First-principles data

* RhPdP [Pnma], (100) surface, ending in Pd over Rh: r²SCAN E_vac − EF 4.82 eV
* C3Sc4 [I-43d], neutral C vacancy, at the C-rich extreme: r²SCAN ΔM_tot 0.0 μ_B
* CrRh3 [Pm-3m], (110) surface, ending in CrRh over 2 Rh: r²SCAN E_vac − EF 4.25 eV
* Au4In(111) [C2/m], Au4In-terminated, with Au4In beneath: r²SCAN E_vac − EF 4.87 eV